1. fluorine interstitial (F_i) in low-density amorphous InGaZnO4, density 5.53 g/cc, site where it relaxes to a fluoride ion in charge state -1, d(F–Zn) = 1.97, 2.38 Å, d(F–In) = 2.29 Å, EF = E_CBM, μ_F = ½E(F2): HSE06 (relaxed in HSE06) (remark: a learned potential made the glass; not checked against measurements; one site in one model; the glass itself moved as HSE06 relaxed it) formation energy of the defect in the -1 charge state -3.02 eV
2. amorphous Al2O3 surface with an OH density of 7.2 nm⁻², reaction [C2H3O2]* + MoOF4 → F* + [C2H3O2]MoOF3* at a full inhibitor layer of acetic acid (bound by AcOH + OH* → C2H3O2* + H2O; 5.4 per nm²), less one molecule per cell,, 1.11 nm² periodic slab model: r2SCAN+rVV10 (remark: an unconfirmed saddle; one patch of a glass that a learned potential made; the reference layer relaxed to a lower form; the slab has a lower form) Bader charge of the reacting Al atom at the transition state 2.60 e, Bader charge of the reacting O atom at the transition state -1.33 e, Bader charge of the reacting Mo atom at the transition state 3.00 e, Bader charge of the reacting F atom at the transition state -0.63 e
3. transfer of one hydrogen atom from adsorbed Mo(NH2)I2 to the Mo/N-terminated β-Mo2N(001) surface to leave adsorbed Mo(NH)I2: harmonic transition-state theory on rev-vdW-DF2 (remark: this method missed its lab check on barriers; the program warned about an electronic state) log10 k_fwd (s⁻¹) at 200 °C 1.0, log10 k_fwd (s⁻¹) at 300 °C 3.2, log10 k_fwd (s⁻¹) at 400 °C 4.8, log10 of the reverse rate constant in s⁻¹ at 300 °C, per site at unit coverages 1.2
4. ReYB4 (Pbam), after r2SCAN structural relaxation, unit cell with c < a < b: r2SCAN meta-GGA average Fermi velocity 3.38 ×10⁵ m/s
5. alpha-quartz SiO2 (P3221), hafnium–oxygen defect pair (Hf_Si–O_i), defect charge of 0: r2SCAN meta-GGA Bader charge of one O atom 4.1 Å from the defect center -1.61 e
6. aqueous cleavage of the Hf-O bond of Hf(OH)3-OY(OH)2(H2O) (a cluster model of doped or mixed HfO2) by HCl, 3 additional explicit water molecules, 1 M preassociated etchant, incoming ligand binds to the metal first: r2SCAN-D4/SMD//B3LYP-D4 (remark: this method missed its lab check; includes the metal's uptake of water; the metal may hold too few waters; forms with a further bridge, which can be much lower, were left out) ΔG(separated reactants → reactant complex) at 25 °C -135.8 kJ mol⁻¹, first transition-state free energy referenced to the reactants at infinite separation (hafnium–chlorine bond formation, 25 °C) -119.8 kJ mol⁻¹, ΔG of the intermediate vs. separated reactants (bond intact, new ligand other than H2O on the metal, 25 °C) -146.4 kJ mol⁻¹, Gibbs energy of the Hf–O cleavage transition state (TS2) at 25 °C measured from the reactants at infinite separation -79.3 kJ mol⁻¹, ΔG(separated reactants → product complex) at 25 °C -92.3 kJ mol⁻¹
7. pristine NiAl (110) facet, N atom (bonded to N and O, and to Ni of the surface) of intact adsorbed N2O, surface coverage 1.08 nm⁻²: r2SCAN ΔSCF on r2SCAN+rVV10 geometries (remark: its lab check passed, but had no case like this; at best metastable, as a reacted form is lower) Fermi-referenced N 1s XPS binding energy calibrated to a single measured peak 399.52 eV
8. pristine Cu(111), N atom (bonded to H and 2 C) of intact adsorbed imidazole, surface coverage 1.14 nm⁻²: r2SCAN on r2SCAN+rVV10 geometries ground-state Bader charge of N -1.34 e
9. α-GaN, lithium substituting for gallium, charge 0, spin 1, about Cs symmetry, nucleus: Ga with 4 N at 1.91 to 1.96 Å, 3.84 Å from the atom with the most spin, mean of 2 alike: HSE06 hybrid DFT (remark: the isotropic part lacks core polarization) ⁶⁹Ga isotropic hyperfine coupling -5.78 MHz, ⁶⁹Ga anisotropic hyperfine parameter b (A∥ = a + 2b) 0.64 MHz
10. N_O defect in a-In-Ga-Zn-O with a cation ratio of In:Ga:Zn = 1:4:1, in place of an O atom that had three Ga neighbors at 1.83, 1.92 and 2.15 Å, Fermi level at the bottom of the conduction band, with 1/2 N2 and 1/2 O2 as references: DD-PBE0 (remark: a learned potential made the glass; not checked against measurements, and a related check on crystals missed; one site in one model) formation energy of the defect in the -1 charge state 2.92 eV
11. gas-phase dissociation Rh(dmae)2 → Rh(dmae) + dmae, dmae: 2-dimethylaminoethoxo: ωB97M-V//ωB97X-D3(BJ) (remark: not checked against measurements; a ground state's spin is unsure; spin-contaminated) D_0 4.80 eV
12. reaction SiOCH(CH2N(CH3)2)(CH3)* → dmap* + Si* on Si-terminated NiSi2(111), dmap: 1-dimethylamino-2-propoxide: harmonic transition-state theory on rev-vdW-DF2 (remark: this method missed its lab check on barriers; no saddle was found on the path) log10 k_fwd (s⁻¹) at 200 °C 12.1, log10 k_fwd (s⁻¹) at 300 °C 12.4, log10 k_fwd (s⁻¹) at 400 °C 12.6, log10 of the reverse rate constant in s⁻¹ at 300 °C, per site at unit coverages 7.4
13. C2H5⁻ formation by electron attachment to gas-phase C2H5Cl with loss of a neutral chlorine atom, parent molecule: chloroethane: PBE0-D3(BJ)//ωB97X-D3(BJ) (remark: not checked against measurements) thermodynamic energy threshold E_thr at 0 K 3.93 eV
14. one Pb atom on free-standing monolayer 1H-MoSe2 with one Se vacancy in the upper face, where it lands from above: r2SCAN+rVV10 Bader charge of Pb 0.46 e, atomic moment of lead by Hirshfeld analysis 0.20 μB, net magnetic moment (spin) 2 μB, minimum Pb–Mo separation 3.06 Å
15. aqueous cleavage of the Si-O bond of SiF-O at a corner of the cage Si4O6, whose other corners bear H (a cluster model of SiO2) by HF2⁻, 1 M etchant plus 3 more explicit water molecules, associative channel, second alternative to the lowest channel identified: r2SCAN-D4/SMD//B3LYP-D4 (remark: this method missed its lab check) largest free energy barrier at 25 °C measured from the reactants or any preceding minimum 30.2 kJ mol⁻¹
16. one Mg atom on free-standing monolayer 1H-MoSe2 with one Mo vacancy: HSE06+rVV10 on r2SCAN+rVV10 geometries (remark: the same calculation in r2SCAN+rVV10 missed its lab check) Eb at the lowest-energy site, relative to the free atom (positive = bound) 5.21 eV, energy of the most strongly bound site measured from the adatom state on the pristine sheet -4.82 eV
17. polar orthorhombic (Pca2_1) HfO2, Gd on 6.25% of cation sites, Ti on 3.12% of cation sites, compensating O vacancies on 1.56% of O sites, at zero stress, one Hf29Gd2TiO63 SQS realization, spatially uniform switching, roles of polar and spacer layers exchanged: HSE06 on r2SCAN+rVV10 geometries (remark: another path to the same state is lower; 4f levels left out) calculated bandgap (at the transition state) 4.86 eV
18. freestanding (211)-oriented antipolar Pbca ZrO2 thin film with a thickness of 2 cation layers, 10.1 x 5.3 x 5.1 Å reference cell for hkl, uncovered surfaces: r2SCAN+rVV10 (remark: not checked against measurements; it may have no barrier to the lower form; only metastable) layer-averaged bond length for cation layer 1 (layer 1 outermost, both faces averaged) 2.122 Å
19. the reaction MoO2Br2* + Si* → MoO2Br* + SiBr* on Mo(110): rev-vdW-DF2 (remark: this method puts whole depositions too far uphill) reaction energy relative to isolated adsorbed species, without coadsorbate interactions 0.83 eV
20. HfO2 on Al2O3 (both amorphous), O atom (bonded to 4 Hf at 2.09 to 2.62 Å; 1.1 Å into the amorphous HfO2 from the interface) in a stack: HSE06 ΔSCF (remark: atoms' shifts narrowly missed their lab check; one small model of the interface) EB − ⟨EB⟩ for O 1s (average taken inside the amorphous HfO2) 0.71 eV
21. surface reaction cyclo[CH2CH2CH2CHCHCH](ads) → chd(ads) + H(ads) on Ru(10-15), chd: 1,3-cyclohexadiene: optB88-vdW//rev-vdW-DF2 (remark: not checked against measurements) reaction energy relative to isolated adsorbed species, without coadsorbate interactions -0.39 eV
22. Ge(111) surface with each topmost Ge atom bonded to one H atom, etch step (*Ge)SiH2F + H(g) → *Ge• + SiH3F(g) (H• breaking the last Si-Ge back bond, from the Si side), lateral cell size: 1.25 nm²: HSE06-D3(BJ)//r2SCAN+rVV10 (remark: this method missed its lab check on barriers; no saddle was found; semilocal DFT tends to lower or remove radicals' barriers; the barrier from the intact adsorbed state is unknown) effective activation energy Ea,eff (largest rise from any state to any subsequent state, desorption included) 0.29 eV
23. an isolated pair of neutral Ag and Ba atoms, lowest electronic state found, positive if the Ba end is positive: scalar-relativistic r2SCAN dipole at 0.8 Å internuclear separation -1.78 D, dipole at 0.9 Å internuclear separation 2.35 D, dipole at 1 Å internuclear separation 2.73 D, dipole at 1.1 Å internuclear separation 4.66 D, dipole at 1.2 Å internuclear separation 5.87 D, dipole at 1.3 Å internuclear separation 6.64 D
24. monoclinic (P21/c) ZrO2 with N on 6.25% of the anion sites and compensating vacancies on 3.12% of the O sites, stress-free, Zr32O58N4 cell: r2SCAN+rVV10 (remark: not checked against measurements; the polar phase is strongly distorted; a more distorted form of the stress-free polar phase is lower) relative energy with respect to the ferroelectric Pca2_1 phase -52.5 meV per formula unit